Computed values

Within DFT-PBEsol, tetragonal YZr2Al4 (I4/mmm, no. 139) is found to have a volume of 20.1 Å³/atom.

triclinic C8H8O2Te2 (P-1, no. 2) was studied in DFT-r2SCAN, where its calculated smallest direct gap equals 0.892 eV.

Within MACE-MPA-0 (machine-learned potential), tetragonal RuIrNi2Cu8 (I4/mmm, no. 139) is found to have a bulk modulus of 160 GPa.

VTiAs2 (Pmc21) was studied in MACE-MPA-0 (machine-learned potential), where its shear modulus (Hill average) equals 45.01 GPa, its Young's modulus (Hill average) equals 112.7 GPa, its Poisson's ratio (Hill average) equals 0.252, its longitudinal speed of sound in a polycrystal equals 4.621 km/s, its transverse speed of sound in a polycrystal equals 2.662 km/s and its elastic Debye temperature equals 347.4 K.